DFT results

LaCO3F (space group P-62m); HSE06+BSE (remark: doubtful); binding energy E_bind of the lowest momentum-direct exciton: 1.601 eV; energy of the first bright exciton: 5.548 eV; refractive index at 589 nm including excitonic effects: 1.783
KScO2 (space group #194); HSE06+BSE; binding energy E_bind of the lowest momentum-direct exciton: 0.839 eV; energy of the first bright exciton: 5.209 eV; refractive index at 589 nm including excitonic effects: 2.031
KMgAsCl6 (space group #149), in the KMgSbCl6 lattice; HSE06+BSE; binding energy E_bind of the lowest momentum-direct exciton: 1.193 eV; energy of the first bright exciton: 3.292 eV; refractive index at 589 nm including excitonic effects: 2.078
YAlF6 (space group #225); HSE06+BSE; binding energy E_bind of the lowest momentum-direct exciton: 2.317 eV; energy of the first bright exciton: 8.062 eV; refractive index at 589 nm including excitonic effects: 1.451
Ag2HfCl6 (space group P-31m); HSE06+BSE; binding energy E_bind of the lowest momentum-direct exciton: 1.361 eV; energy of the first bright exciton: 2.952 eV; refractive index at 589 nm including excitonic effects: 2.020
antifluorite rubidium oxide; HSE06+BSE; binding energy E_bind of the lowest momentum-direct exciton: 0.616 eV; energy of the first bright exciton: 2.731 eV; refractive index at 589 nm including excitonic effects: 2.161
LiSc2TaO6 (space group R3), +2.25% biaxial strain in the (0001) plane; G0W0+BSE; binding energy E_bind of the lowest momentum-direct exciton: 1.106 eV; energy of the first bright exciton: 5.101 eV; refractive index at 589 nm including excitonic effects: 2.121
CsKTiF6 (space group #149); HSE06+BSE; binding energy E_bind of the lowest momentum-direct exciton: 4.123 eV; energy of the first bright exciton: 4.196 eV; refractive index at 589 nm including excitonic effects: 1.526